reduced-density amorphous InGaZnO₄ (ρ = 5.53 g cm⁻³), H atom (neighbours Zn at 1.75 Å (which has 2 O), Zn at 1.77 Å (3 O); nearest O at 2.61 and 2.91 Å) at an O vacancy holding two H (charge +1; as two H on metals; the missing O was bonded to 1 Ga and 2 Zn; nearest metals Zn at 1.8 Å, Ga at 2.2 Å, Zn at 2.5 Å, Zn at 3.3 Å and Ga at 3.7 Å) by HSE06 on r²SCAN geometries (remark: a learned potential made the glass; the structure isn't a minimum in HSE06; this form is never the stable one in HSE06) -> s contribution to the local spin moment in the PAW sphere 0.154 electrons